DFT results

formula	space group	case	theory	mean lattice thermal conductivity κ<sub>L</sub> at room temperature (BTE, machine learning potential) [W m-1 K-1]	lattice thermal conductivity along the most conductive direction at room temperature from the Boltzmann transport equation with a machine-learned potential [W m-1 K-1]	lattice thermal conductivity along the least conductive direction at room temperature (BTE, machine-learned potential) [W m-1 K-1]	ratio of largest to smallest principal lattice thermal conductivity at room temperature from the phonon Boltzmann equation with a machine-learnt potential	mean phonon thermal conductivity κ<sub>ph</sub> at room temperature for isotopically pure material (Boltzmann transport, machine-learned force field) [W m-1 K-1]	MLIP-BTE average phonon linewidth normalized by frequency at room temperature [%]
SnZnAg<sub>2</sub>S<sub>4</sub>	I-4	temperature: 300	Boltzmann equation in PET-MAD, on a structure that the potential relaxed and DFT didn't	0.76	0.79	0.70	1.13	0.76	4.37